Simulation summary

With r2SCAN+rVV10, we obtain for interstitial N in ZnTe (space group F-43m) (remark: this charge state isn't settled) a Bader charge on N for defect charge state q = +1 of -1.14 e.
Calculations on N on O's site in a stack of orthorhombic Hf0.5Zr0.5O2 between W(001) electrodes with 6.0 more O per nm² (electrode plane in contact with the oxide, interface 1, first shell of 1 W + 2 Zr, defect coverage 7.5×10¹³ cm⁻²) with PBEsol (remark: one site in one model; the defect moves or rebonds away from this site; includes another atom's leaving its site) yield a charge state of the N atom by Bader charge partitioning of -1.41 e.
Calculations on the nitrogen interstitial in hexagonal lanthanum sesquioxide with r2SCAN yield a Bader charge on N for defect charge state q = +3 of 0.40 e, a Bader charge on N for defect charge state q = +2 of 0.10 e, a Bader charge on N for defect charge state q = +1 of -0.18 e, a Bader charge on N for defect charge state q = 0 of -0.59 e and a Bader charge on N for defect charge state q = -1 of -0.98 e.
Calculations on the nitrogen interstitial in tetragonal barium metatitanate (space group No. 99) with r2SCAN (remark: the perfect host is probably unstable at 0 K) yield a Bader charge on N for defect charge state q = +3 of 0.44 e, a Bader charge on N for defect charge state q = +2 of 0.14 e, a Bader charge on N for defect charge state q = 0 of -0.49 e and a Bader charge on N for defect charge state q = -1 of -0.77 e.
With r2SCAN+rVV10, we obtain for interstitial N in zinc-blende InP (space group F-43m) (remark: this charge state isn't settled) a Bader charge on N for defect charge state q = +1 of -1.65 e.